Computed values

EtI adsorbed on bare Ru(0001), 0.99 intact molecules per nm²
functional: vdW-DF2
remark: at best metastable, as a reacted form is lower in r2SCAN+rVV10
shortest I(adsorbate)-Ru(surface) bond length: 2.87 angstrom

SiI2 adsorbed at the Ru/Si-terminated (110) face of CsCl-type RuSi
functional: rev-vdW-DF2
remark: some starts fell apart, so it may be short-lived
shortest adsorbate-to-substrate I–Ru bond distance: 2.77 angstrom
shortest adsorbate-to-substrate Si–Ru bond distance: 2.35 angstrom
largest I-Si bond length inside the adsorbate: 2.91 angstrom